Calculated properties

cleavage of the Rh(CO)2–I bond in gas-phase RhI(CO)2 by B2GP-PLYP-D3(BJ)//ωB97X-D3(BJ) (remark: not checked against measurements) → bond dissociation energy (BDE) at 0 K 2.68 eV
transition state for the gas-phase abstraction reaction ZrCl4 + SiCl3 → ZrCl3 + SiCl4, S = 1/2 pathway by ωB97X-D3(BJ) → magnitude of ν_imag 58 1/cm, length of the extra zirconium-chlorine bond connecting the two reaction partners 2.91 angstrom, Mayer bond order for the additional inter-reactant Zr-Cl bond 0.25, length of the extra zirconium-silicon bond connecting the two reaction partners 2.84 angstrom, Mayer bond order for the additional inter-reactant Zr-Si bond 0.39, Hirshfeld charge of the first reactant fragment -0.13 e
a Si dangling bond (backed by two Si and one O) near the interface of HfO2/SiO2 on Si(001), 0.5 Å into the Si from interface 4, the lower (001) face of Si against SiO2, total charge 0, reaction: Si-H + H′2 → Si-H′ + HH′ by HISS + transition-state theory with a kT/h prefactor (remark: one path at one site in one model; the reactants have a lower arrangement; the same calculation in HSE06 missed its lab check) → lg(k_f/s⁻¹), ZPE-corrected, at 125 °C -9.3, lg(k_f/s⁻¹), ZPE-corrected, at 400 °C 0.0
Ti at the Σ5 (310)[001] symmetric tilt grain boundary in bcc Mo, substituting for Mo, 6.37 solute atoms per nm² by r2SCAN meta-GGA (remark: the solute's site lies off the boundary plane) → smallest distance between an titanium atom and any molybdenum atom 2.65 angstrom, nearest-neighbor Ti-Ti distance (shortest) 3.15 angstrom, q_Bader(Ti solute) 1.16 e, dilation normal to the GB plane relative to the clean GB -0.02 angstrom
near-interface V_O, monoclinic HfO2(001) on amorphous SiO2, within a-SiO2, 4.6 Å beyond interface 2, first shell of 2 Si by HSE06 hybrid DFT (remark: one site in one model; a metastable level; this method missed its lab check; includes rebonding) → vertical +1→0 transition level above the VBM of monoclinic HfO2 3.24 eV, reorganization energy in the final charge state, q = +1 → 0 2.14 eV, ΔQ (+1/0) 3.3 amu^½ Å
OH-terminated amorphous SiO2 (4.1 OH nm⁻²), band of the twist of CH2 bonded to two C (one mode per cell) at the reacting site after the step O-H* + Si(nPr)(OMe)3 → O-Si(nPr)(OMe)2* + MeOH, slab model with a cell area of 1.5 nm² by DFT (PBEsol) (remark: not checked against measurements; one small patch, and a learned potential made the glass; the product may have lower forms) → infrared intensity per cell for polarization perpendicular to the surface 1.1 km/mol
gas-phase dissociative ionization e⁻ + GeMe2 → GeMe⁺ + CH3 + 2 e⁻ by ωB97M-V//ωB97X-D3(BJ) (remark: not checked against measurements; a structure keeps a stray imaginary mode) → thermochemical threshold at 0 K 9.63 eV
amorphous oxide with a metal composition of In:Ga:Zn = 1:3:6, O atom (bonded to 1 In and 3 Zn; 2.80 Å from the defect) at interstitial H (charge -1; as a hydroxyl; nearest metals Zn at 2.5 Å, Zn at 2.5 Å, Zn at 2.6 Å, Zn at 2.8 Å and Zn at 3.0 Å) by LAK on r²SCAN geometries (remark: such values missed their lab check; a learned potential made the glass; it may ionize in a larger cell; metals trap two of the electrons, and in HSE06 such forms are almost never as stable as charge +1; the sign means little, as η is near 1) → oxygen-17 quadrupolar coupling C_Q -1.78 MHz
gaseous SiMe2(nPr), name: dimethyl(propyl)silicon by PBE0-D3(BJ)//ωB97X-D3(BJ) (remark: this method's mean absolute error is over its lab check's limit) → EA (adiabatic) 0.80 eV
tetragonal CuAl2 [I4/mcm], point defect Zn_Al by PBEsol + defect scattering theory (remark: not checked against measurements) → average residual resistivity per at.% over crystal directions, dilute limit 0.710 μΩ cm per at.%
zinc-blende GaP, point defect As_Ga, neutral charge state, defect density 1×10²⁰ cm⁻³ by r²SCAN + T-matrix and Boltzmann transport (remark: this method missed its lab check) → mean phonon-defect scattering rate τ⁻¹ at a frequency of 0.5 THz 0.24 ns⁻¹, mean phonon-defect scattering rate τ⁻¹ at a frequency of 1 THz 5.6 ns⁻¹, mean phonon-defect scattering rate τ⁻¹ at a frequency of 1.5 THz 71 ns⁻¹, mean phonon-defect scattering rate τ⁻¹ at a frequency of 2 THz 290 ns⁻¹, mean phonon-defect scattering rate τ⁻¹ at a frequency of 3 THz 73 ns⁻¹
H-covered Si(110) surface, apart from the reacting sites, reaction PH3(g) → PH2* + H* (dissociative adsorption; PH2 goes to the Si atom and H to the Ge atom) at two bonded surface atoms (bare Si and bare Ge), 1.25 nm² simulation cell by r²SCAN+rVV10 → difference in zero-point energy between the transition state and the adsorbed state -0.11 eV, zero-point vibrational contribution to the energy of the activated complex, relative to the separated reactants -0.01 eV, ZPE shift of the initial-state adsorption energy (before reaction) 0.11 eV, ZPE contribution to the overall reaction energy, from the separated reactants to the product 0.06 eV
[Ce(SO4)2(OH)(H2O)5]²⁻(aq), dodecahedral, doublet, ligand bound by 2 sulfuryl O; ligand, in any protonation state: sulfate by ωB97M-V/SMD//B3LYP-D4 with 12 explicit outer waters → summed IAO partial charge of the outer waters -0.48 e
cubic RuAl [Pm-3m], randomly placed Al vacancies, defect-to-lattice-site ratio 2.8:100, corresponding to 6% of the aluminum positions by LDA on PBEsol geometries (remark: run without spin, though such a defect may be magnetic) → DOS at E_F 0.84 states/(eV atom)
gaseous BMe(NMe3), name: methyl(trimethylamine)boron by r²SCAN-D4//ωB97X-D3(BJ) (remark: not checked against measurements) → ionisation energy (vertical) 5.52 eV, first adiabatic ionization energy 4.96 eV
gas-phase reaction ZrCpH3 → ZrCpH2 + H by PBE0-D3(BJ) → d(Zr-H) to the leaving ligand in the reactant 1.865 angstrom, total Wiberg-Mayer bond order to the dissociating ligand 0.85, compliance-based force constant of the bond that breaks 150 N/m, sum of Bader atomic charges over the leaving ligand in the reactant -0.56 e, bond snapping energy (electronic, unrelaxed fragments) 312 kJ/mol
cyclo[CH(O)CHCHCHCH] adsorbed on Rh(111) precovered with 9.9 O per nm², periodic surface cell of 1.01 square nanometres by rev-vdW-DF2 (remark: the layer rearranges into a higher form than its reference, and a lower one may exist; the search may have missed a lower arrangement of the layer) → shortest interfacial O–Rh bond, adsorbate O to surface Rh 1.97 angstrom, shortest interfacial C–Rh bond, adsorbate C to surface Rh 2.22 angstrom, r(O–C) within the adsorbate 1.38 angstrom, max. C-C bond length (adsorbate) 1.53 angstrom
tetragonal ordered Ge0.25Si0.75 [P-4m2], point defect Ni_Ge, chemically ordered alloy by HSE06 hybrid DFT → nearest-neighbor Ni-Si distance (charge state 0) 2.24 angstrom, Ni displacement from the ideal lattice site, charge state 0 0.06 angstrom, nearest-neighbor Ni-Si distance (charge state -1) 2.23 angstrom, Ni displacement from the ideal lattice site, charge state -1 0.04 angstrom
the reaction Ta(CH3C(CH2)(CH3)N)* → Ta* + CH3C(CH2)(CH3)N* on Si-terminated TaSi2(10-12) by rev-vdW-DF2 (remark: the saddle has no imaginary mode on a rigid slab; the surface itself rearranges) → transition-state Ta–N bond length for the bond being broken 2.96 angstrom, net atomic Bader charges summed over the adsorbate in the transition state -1.08 e, ZPE(TS) − ZPE(reactant state) 0.00 eV
B-Nb2O5, point defect Ga_Nb, μ_i = μ_i(pure element) for every species by r²SCAN with HSE06 band edges (remark: not checked against measurements) → formation energy with the Fermi level at midgap 5.78 eV, preferred defect charge q with the electron chemical potential at mid-gap -2 e
amorphous Al2O3 surface at a coverage of 7.2 OH per nm², O atom (in C2H4O; bonded to C, and to 2 Al of the surface) of reacted MeCHO (bonded to the surface, from which H2O came loose), at a coverage of 0.90/nm² by PBEsol ΔSCF on r²SCAN+rVV10 geometries (remark: not checked against measurements; one small patch, and a learned potential made the glass; the surface is metastable, as it has a lower form; other products may be lower) → core-level O 1s binding-energy shift (relative to O bonded to C in gaseous MeCHO) -1.54 eV
the gas-phase reaction Ge(tfac)2 → Ge(tfac) + tfac, tfac: trifluoroacetylacetonato by a collision-limit estimate on r²SCAN-D4//PBE0-D3(BJ) (remark: not checked against measurements) → log10 k_∞ (s⁻¹), upper bound, 200 °C -14.7, log10 k_∞ (s⁻¹), upper bound, 300 °C -8.4, log10 k_∞ (s⁻¹), upper bound, 400 °C -4.0
Co [Fm-3m], Au on Co's site by DFT (PBEsol) → solute local moment 0.1 μB, defect-induced change in total magnetic moment -2.0 μB
gas-phase dissociative electron attachment e⁻ + InMe2(SH) → InMe2⁻ + SH by B2GP-PLYP-D3(BJ)//ωB97X-D3(BJ) (remark: not checked against measurements) → thermochemical threshold at 0 K 2.16 eV